Computed values

non-crystalline SiO2 with 4.1 surface OH groups per square nanometer, reaction [C10H22Si]H* + RuO4 → [C10H22Si]ORuO2(OH)* at a full inhibitor layer of (dimethylamino)dimethyl(octyl)silane (bound by SiMe2(nOct)(NMe2) + H* → SiC10H23* + C2H7N; 2.8 per nm²), less one molecule per cell,, 1.45 nm² slab cell, gas phase at 10 Pa by transition-state theory on r2SCAN+rVV10 (remark: not checked against measurements; one patch of a glass that a learned potential made; the reference layer relaxed to a lower form; the slab has a lower form; with estimated vibrations) → log10(r_net / s⁻¹) per site at 150 °C, competing reactions neglected -4.8, log10(r_net / s⁻¹) per site at 250 °C, competing reactions neglected -3.7, log10(r_net / s⁻¹) per site at 350 °C, competing reactions neglected -3.3
clean copper (111) surface, reaction AlHMe2 → AlMe2* + H* (AlHMe2 = hydridodimethylaluminium) at a full inhibitor layer of butanethiol (bound by BuSH → C4H9S* + ½ H2; 6.1 per nm²), less one molecule per cell,, A = 1.48 nm² per cell by r2SCAN+rVV10 → Bader charge of the reacting Al atom at the transition state 2.29 e, Bader charge of the reacting H atom at the transition state -0.48 e
amorphous HfO2 with 6.7 OH per nm², tetrakis(dimethylamido)hafnium adsorbed on a full inhibitor layer of (3-aminopropyl)triethoxysilane (bound by APTES + H* → SiC7H18NO2* + C2H6O; 1.7 per nm²), less one molecule per cell,, 1.19 nm² cell by transition-state theory on HSE06-D3(BJ)//r2SCAN+rVV10 (remark: not checked against measurements; one patch of a glass that a learned potential made; the reference layer relaxed to a lower form; with estimated vibrations) → molecular desorption activation energy from the local Arrhenius slope at 250 °C 1.48 eV, log10 of the molecular desorption rate constant in s⁻¹ at 150 °C 4.6, log10 of the molecular desorption rate constant in s⁻¹ at 250 °C 8.0, log10 of the molecular desorption rate constant in s⁻¹ at 350 °C 10.3
bare TiN(100) surface, reaction [C2H6N]* + Mo(CO)6 → [C2H6N]Mo(CO)5* + CO at a full inhibitor layer of bis(dimethylamino)dimethylsilane (bound by SiMe2(NMe2)2 → SiC4H12N* + C2H6N*; 1.1 per nm²), A = 1.78 nm² per cell by optB88-vdW//r2SCAN+rVV10 (remark: not checked against measurements; other bonds change too) → ΔE, separated reactants → adsorbed products -0.51 eV, reaction energy to the fully separated products, referenced to the separated reactants 0.57 eV
clean ruthenium (0001) surface, TiI4 adsorbed on a full inhibitor layer of aniline (bound by aniline → C6H6N* + ½ H2; 1.9 per nm²), A = 1.57 nm² per cell by transition-state theory on optB88-vdW//r2SCAN+rVV10 (remark: not checked against measurements; with estimated vibrations) → molecular desorption activation energy from the local Arrhenius slope at 400 °C 2.82 eV, log10 of the molecular desorption rate constant in s⁻¹ at 250 °C -9.0, log10 of the molecular desorption rate constant in s⁻¹ at 400 °C -2.9, log10 of the molecular desorption rate constant in s⁻¹ at 550 °C 0.9
clean tungsten (110) surface, reaction Si(OH)(OtBu)3 → Si(OtBu)3* + OH* (Si(OH)(OtBu)3 = tris(tert-butoxy)(hydroxy)silane) at a full inhibitor layer of (dimethylamino)trimethylsilane (bound by SiMe3(NMe2) → SiC5H14N* + ½ H2; 2.0 per nm²), 1.48 nm² slab cell, gas phase at 10 Pa by transition-state theory on optB88-vdW//r2SCAN+rVV10 (remark: not checked against measurements; an unconfirmed saddle; its electronic state is in doubt; with estimated vibrations) → activation energy for reaction out of the adsorbed state from the Arrhenius equation at 250 °C 3.06 eV, log10(k/s⁻¹) from the adsorbed state at 250 °C -18.0, base-10 logarithm of the reactive sticking coefficient, 250 °C -27.9